crystal	space group	theory	density [g/cm³]	energy above competing phases [meV/atom]	cohesive energy [eV/atom]	states at Fermi level [per eV per atom]
Sc2Be2I	No. 187	DFT (PBE)	4.08	74	3.76	1.10